{"compound": "β-Si3N4", "space_group": "P63/m", "system": "Mg on Si's site next to a vacancy of N, on the N site with 3 Si neighbours at a mean 1.73 Å, net spin 0 μB at charge -1 and 1 μB at charge -2", "method": "DFT-r2SCAN", "remark": "such values missed their lab check", "relaxation energy (charge -1, from the geometry of charge -2) [eV]": 0.91, "Huang Rhys factor (charge -1, from the geometry of charge -2)": 21, "effective phonon energy (charge -1, along the -1/-2 configuration coordinate) [meV]": 36, "relaxation energy (charge -2, from the geometry of charge -1) [eV]": 0.95, "Huang Rhys factor (charge -2, from the geometry of charge -1)": 21, "effective phonon energy (charge -2, along the -1/-2 configuration coordinate) [meV]": 39}